Simulation summary

Task: estimate the isotropic Eliashberg theory in r2SCAN result for the thallium copper selenide TlCu<sub>4</sub>Se<sub>3</sub> [P4/mmm].
Answer: superconducting T<sub>c</sub> within the isotropic approximation to Eliashberg theory 0.0 K

Q: What does isotropic Eliashberg theory in PBEsol give for Ti2CN [R-3m]?
A: The superconducting T<sub>c</sub> within the isotropic approximation to Eliashberg theory is 1.3 K.

Task: estimate the isotropic Eliashberg theory in PBEsol result for intermetallic LuPtAu [I4mm].
Answer: superconducting T<sub>c</sub> within the isotropic approximation to Eliashberg theory 0.0 K

Task: estimate the isotropic Eliashberg theory in PBEsol result for Zr<sub>2</sub>AsP [R-3m].
Answer: superconducting T<sub>c</sub> within the isotropic approximation to Eliashberg theory 0.8 K

Task: estimate the isotropic Eliashberg theory in PBEsol result for Ti<sub>3</sub>C<sub>2</sub>O [P6<sub>3</sub>/mmc].
Answer: superconducting T<sub>c</sub> within the isotropic approximation to Eliashberg theory 0.0 K

Q: What does isotropic Eliashberg theory in PBEsol give for intermetallic Li<sub>2</sub>AgPb [F-43m]?
A: The superconducting T<sub>c</sub> within the isotropic approximation to Eliashberg theory is 0.3 K.

Q: What does isotropic Eliashberg theory in PBEsol give for intermetallic NaBa [Pm-3m]?
A: The superconducting T<sub>c</sub> within the isotropic approximation to Eliashberg theory is 0.0 K.

Q: What does isotropic Eliashberg theory in PBEsol give for Ta<sub>2</sub>GaC MAX phase [P6<sub>3</sub>/mmc]?
A: The superconducting T<sub>c</sub> within the isotropic approximation to Eliashberg theory is 0.3 K.

Q: What does isotropic Eliashberg theory in PBEsol give for the palladium platinum lead germanide PdPt<sub>4</sub>PbGe [P4/mmm]?
A: The superconducting T<sub>c</sub> within the isotropic approximation to Eliashberg theory is 0.0 K.

Task: estimate the isotropic Eliashberg theory in r2SCAN result for intermetallic Ag<sub>3</sub>Ga [Pmmn].
Answer: superconducting T<sub>c</sub> within the isotropic approximation to Eliashberg theory 0.6 K

Task: estimate the isotropic Eliashberg theory in PBEsol result for Nb<sub>2</sub>CN [R-3m].
Answer: superconducting T<sub>c</sub> within the isotropic approximation to Eliashberg theory 8.4 K

Task: estimate the isotropic Eliashberg theory in PBEsol result for intermetallic LuYRh<sub>2</sub> [Fm-3m].
Answer: superconducting T<sub>c</sub> within the isotropic approximation to Eliashberg theory 0.0 K

Task: estimate the isotropic Eliashberg theory in PBEsol result for perovskite CaPdH3 [Pm-3m].
Answer: superconducting T<sub>c</sub> within the isotropic approximation to Eliashberg theory 0.0 K

Task: estimate the isotropic Eliashberg theory in PBEsol result for the actinium copper selenide Ac<sub>2</sub>Cu<sub>2</sub>Se [R-3m].
Answer: superconducting T<sub>c</sub> within the isotropic approximation to Eliashberg theory 0.2 K

Task: estimate the isotropic Eliashberg theory in PBEsol result for the thallium arsenide TlAs [R-3m].
Answer: superconducting T<sub>c</sub> within the isotropic approximation to Eliashberg theory 3.4 K

Task: estimate the isotropic Eliashberg theory in r2SCAN result for CaSiH [R-3m].
Answer: superconducting T<sub>c</sub> within the isotropic approximation to Eliashberg theory 0.0 K

Q: What does isotropic Eliashberg theory in PBEsol give for the scandium zirconium cobalt silicide ScZrCo<sub>4</sub>Si<sub>4</sub> [P4/mmm]?
A: The superconducting T<sub>c</sub> within the isotropic approximation to Eliashberg theory is 0.0 K.

Task: estimate the isotropic Eliashberg theory in PBEsol result for the yttrium aluminum carbide YAlC [Cmcm].
Answer: superconducting T<sub>c</sub> within the isotropic approximation to Eliashberg theory 0.0 K

Q: What does isotropic Eliashberg theory in PBEsol give for intermetallic Ca<sub>3</sub>Au<sub>5</sub> [P-62m]?
A: The superconducting T<sub>c</sub> within the isotropic approximation to Eliashberg theory is 0.0 K.

Task: estimate the isotropic Eliashberg theory in PBEsol result for intermetallic Pd<sub>2</sub>PtAg [Cmmm].
Answer: superconducting T<sub>c</sub> within the isotropic approximation to Eliashberg theory 0.0 K

Q: What does isotropic Eliashberg theory in PBEsol give for ScMg4 [R-3m]?
A: The superconducting T<sub>c</sub> within the isotropic approximation to Eliashberg theory is 0.0 K.

Task: estimate the isotropic Eliashberg theory in PBEsol result for intermetallic LiCaAuSn [F-43m].
Answer: superconducting T<sub>c</sub> within the isotropic approximation to Eliashberg theory 0.0 K

Task: estimate the isotropic Eliashberg theory in r2SCAN result for the erbium niobium carbide ErNb<sub>4</sub>C<sub>5</sub> [C2/m].
Answer: superconducting T<sub>c</sub> within the isotropic approximation to Eliashberg theory 15.1 K

Q: What does isotropic Eliashberg theory in PBEsol give for the barium gold mercury antimonide Ba<sub>4</sub>AuHgSb<sub>2</sub> [P4/mmm]?
A: The superconducting T<sub>c</sub> within the isotropic approximation to Eliashberg theory is 2.2 K.